Calculated properties

Ba2FeGe2O7 (P-42_1m, no. 113) by r2SCAN+U → average second-order on-site IFC of Ba atoms 92 N/m, average second-order on-site IFC of Fe atoms 171 N/m, average second-order on-site IFC of Ge atoms 585 N/m, average second-order on-site IFC of O atoms 222 N/m
platinum sulfide (PtS2) (P6_3mc, no. 186) by r2SCAN+rVV10 → average second-order on-site IFC of Pt atoms 356 N/m, average second-order on-site IFC of S atoms 179 N/m
tetragonal Nb5Ge3 by r²SCAN → average second-order on-site IFC of Nb atoms 191 N/m, average second-order on-site IFC of Ge atoms 182 N/m
hafnium vanadium sulfide (HfV4S8) (P6_3/mmc, no. 194) by r²SCAN → average second-order on-site IFC of Hf atoms 172 N/m, average second-order on-site IFC of V atoms 244 N/m, average second-order on-site IFC of S atoms 167 N/m
strontium chromium oxide (Sr2Cr3O8) (P-1, no. 2) by r2SCAN+U → average second-order on-site IFC of Sr atoms 133 N/m, average second-order on-site IFC of Cr atoms 400 N/m, average second-order on-site IFC of O atoms 205 N/m
terbium cobalt iodide (Tb2Co2I) (P6_3/mmc, no. 194) by r²SCAN → average second-order on-site IFC of Tb atoms 84 N/m, average second-order on-site IFC of Co atoms 124 N/m, average second-order on-site IFC of I atoms 52 N/m
Li2ZrTeO6 (R3, no. 146) by r²SCAN → average second-order on-site IFC of Li atoms 57 N/m, average second-order on-site IFC of Zr atoms 352 N/m, average second-order on-site IFC of Te atoms 747 N/m, average second-order on-site IFC of O atoms 226 N/m
CuGe2P3 (Imm2, no. 44) by r²SCAN → average second-order on-site IFC of Cu atoms 118 N/m, average second-order on-site IFC of Ge atoms 202 N/m, average second-order on-site IFC of P atoms 194 N/m
Tutton salt Rb2Mn(SO4)2·6H2O by r2SCAN+U → average second-order on-site IFC of Rb atoms 32 N/m, average second-order on-site IFC of Mn atoms 158 N/m, average second-order on-site IFC of H atoms 257 N/m, average second-order on-site IFC of S atoms 1226 N/m, average second-order on-site IFC of O atoms 434 N/m
Mg6SeS5 (C2/m, no. 12) by r²SCAN → average second-order on-site IFC of Mg atoms 75 N/m, average second-order on-site IFC of Se atoms 115 N/m, average second-order on-site IFC of S atoms 104 N/m
zirconium iron silicide (ZrFe4Si2) (Pnnm, no. 58) by r²SCAN → average second-order on-site IFC of Zr atoms 127 N/m, average second-order on-site IFC of Fe atoms 185 N/m, average second-order on-site IFC of Si atoms 187 N/m
copper zinc gallium selenide (CuZnGaSe3) (Cm, no. 8) by r²SCAN → average second-order on-site IFC of Cu atoms 66 N/m, average second-order on-site IFC of Zn atoms 98 N/m, average second-order on-site IFC of Ga atoms 149 N/m, average second-order on-site IFC of Se atoms 143 N/m